When Y substituting for Gd in GdAl2Si2 in P-3m1 (1 in 6) is calculated with MACE-MPA-0 (machine-learned potential), the substitution energy is 0.06 eV.
When Cu₈MgY₃ in Cm is calculated with r2SCAN meta-GGA, the density of states within about 0.4 eV of the Fermi level is 0.559 states/eV per atom.